First-principles data

formula  space group  system  theory  remark  result
ordered Hf0.5Zr0.5O2  #2  interstitial Fe (Fe_i), an ordered alloy  HSE06  a lower state may be missing; this method missed its lab check on levels  zero phonon line (hole capture at charge +1) 3.43 eV; relaxation energy (hole capture at charge +1) 0.95 eV; emission peak if radiative (hole capture at charge +1) 2.48 eV; emission width at 300 K (hole capture at charge +1) 0.63 eV
ordered In0.125Al0.875N  #8  N-site B (B_N), an ordered alloy, on the 2a site with 4 Al neighbours at a mean 1.94 Å  DD-RSH-CAM  -  zero phonon line (electron capture at charge +1) 2.87 eV; relaxation energy (electron capture at charge +1) 0.83 eV; mean phonon energy (electron capture at charge +1) 66 meV; lower bound on the Huang Rhys factor (electron capture at charge +1) 12.6; classical barrier to nonradiative capture (electron capture at charge +1) 1.26 eV; emission peak if radiative (electron capture at charge +1) 2.04 eV
h-BN  #194  N-site Br (Br_N)  r²SCAN+rVV10 with HSE06 band edges  -  zero phonon line (electron capture at charge +1) 3.36 eV; relaxation energy (electron capture at charge +1) 1.11 eV; mean phonon energy (electron capture at charge +1) 72 meV; lower bound on the Huang Rhys factor (electron capture at charge +1) 15.4; classical barrier to nonradiative capture (electron capture at charge +1) 1.13 eV; emission width at 300 K (electron capture at charge +1) 0.71 eV
monoclinic ZrO2  #14  O-site Si (Si_O), on the 4e site with 3 Zr + 1 O neighbours at a mean 2.21 Å  r²SCAN with HSE06 band edges  an unsure finite-size correction  zero phonon line (electron capture at charge +5) 2.82 eV; relaxation energy (electron capture at charge +5) 1.39 eV; emission width at 300 K (electron capture at charge +5) 0.68 eV
β-SiC  -  C-site Cr (Cr_C)  HSE06  this method missed its lab check on levels  zero phonon line (electron capture at charge +2) 1.60 eV; relaxation energy (electron capture at charge +2) 0.33 eV; mean phonon energy (electron capture at charge +2) 76 meV; lower bound on the Huang Rhys factor (electron capture at charge +2) 4.4; classical barrier to nonradiative capture (electron capture at charge +2) 1.20 eV; emission peak if radiative (electron capture at charge +2) 1.27 eV
α-Si3N4  -  Si-site La (La_Si), on the 6c site with 4 N neighbours at a mean 1.74 Å  r²SCAN with HSE06 band edges + a polaron self-interaction correction  this method missed its lab check on levels  zero phonon line (electron capture at charge 0) 3.47 eV; relaxation energy (electron capture at charge 0) 0.88 eV; mean phonon energy (electron capture at charge 0) 90 meV; lower bound on the Huang Rhys factor (electron capture at charge 0) 9.7; classical barrier to nonradiative capture (electron capture at charge 0) 1.91 eV; emission width at 300 K (electron capture at charge 0) 0.68 eV
YAG (Y3Al5O12)  #230  interstitial Cu (Cu_i)  HSE06  a lower state may be missing; this method missed its lab check on levels  zero phonon line (electron capture at charge +2) 4.20 eV; relaxation energy (electron capture at charge +2) 1.66 eV; mean phonon energy (electron capture at charge +2) 61 meV; classical barrier to nonradiative capture (electron capture at charge +2) 0.96 eV; emission peak if radiative (electron capture at charge +2) 2.53 eV; emission width at 300 K (electron capture at charge +2) 0.83 eV